Simulation summary

orthorhombic titanium monosilicide(010) surface in Cmmm, #65, film thickness 6.2 Å
functional: PBE
work function: 3.6 eV

L11 NiCu in R-3m, (11-20) surface, 4.9 Å film
functional: BLYP
work function: 4.0 eV